single Ru adatom at an A step (with a square microfacet), with Sn in every third site of its edge, of Ru(0001)
functional: PBEsol
remark: the adatom is metastable, as it's lower once it enters or rearranges the surface; functionals disagree on its spin; the added element's arrangement is assumed
first-neighbor distance to Ru at the foot of the step: 2.45 Å
Bader charge at the foot of the step: -0.03 e
absolute Hirshfeld spin magnetic moment at the base of the step: 0.00 Bohr magnetons